Crystal  Symmetry  Theory  Elastic shear modulus [GPa]  Young's modulus [GPa]
Ca<sub>2</sub>Ga<sub>3</sub>Ge  P3m1, trigonal  r²SCAN+rVV10  43  102